First-principles data

Formula & System & Method & Remark & Average initial-state O 1s core-level binding energy shift relative to the same atoms in the defect-free structure [eV] \\
\hline
a-InGaZnO4 at a low density of 4.75 g/cm³ & 11 O atoms (those within 4 Å of the defect) at an O vacancy holding one H (charge -1; as H on metal; the missing O was bonded to 2 In and 1 Zn; nearest metals In at 1.4 Å, In at 2.4 Å, Zn at 2.6 Å, Ga at 3.1 Å and In at 3.7 Å) & DFT (r2SCAN) & not checked against measurements; a learned potential made the glass; metals trap two of the electrons, and in HSE06 such forms are almost never as stable as charge +1; without the cell's charged background, about 0.2 eV higher per unit of positive charge & -0.30 \\